Computed values

Crystal  Symmetry  System  Functional  Band gap calculated using r²SCAN+U with explicit 4f electrons [eV]
Sm4InS2  Cmcm  U: 9, valence: 3  r2SCAN+U, with Sm³⁺ and U = 9 eV  0.00